{"compound": "monoclinic ZrO2", "space_group": "No. 14", "system": "niobium dopant on a zirconium site, charge -1, spin 1, about C1 symmetry, nucleus: O with 3 Zr at 2.13 to 2.24 Å and 1 Nb at 2.21 Å, 2.21 Å from the atom with the most spin", "method": "DD-PBE0 on HSE06 geometries", "isotropic ¹⁷O hyperfine constant A_iso [MHz]": 0.58, "electron–nuclear dipolar coupling constant T for ¹⁷O (A∥ = A_iso + 2T) [MHz]": -2.27, "oxygen-17 quadrupole coupling constant (QCC) [MHz]": -0.93, "Voronoi spin population of the atom [electrons]": 0.059}
{"compound": "m-HfO2", "system": "tin–nitrogen complex (Sn_Hf–N_i), charge 0, spin 1/2, about C1 symmetry, nucleus: O with 1 Sn at 2.02 Å and 2 Hf at 2.02 to 2.13 Å, 2.76 Å from the atom with the most spin", "method": "DD-PBE0 on HSE06 geometries", "isotropic ¹⁷O hyperfine constant A_iso [MHz]": -9.11, "electron–nuclear dipolar coupling constant T for ¹⁷O (A∥ = A_iso + 2T) [MHz]": -3.47, "oxygen-17 quadrupole coupling constant (QCC) [MHz]": -2.64, "Voronoi spin population of the atom [electrons]": 0.020}
{"compound": "corundum (Al2O3)", "system": "silver dopant on an aluminum site, charge -1, spin 1/2, about C1 symmetry, nucleus: O with 3 Al at 1.80 to 1.92 Å and 1 Ag at 2.27 Å, 2.27 Å from the atom with the most spin", "method": "r2SCAN on HSE06 geometries", "remark": "in a test radical the isotropic part was over 25% off the all-electron value", "isotropic ¹⁷O hyperfine constant A_iso [MHz]": -17.6, "electron–nuclear dipolar coupling constant T for ¹⁷O (A∥ = A_iso + 2T) [MHz]": -9.69}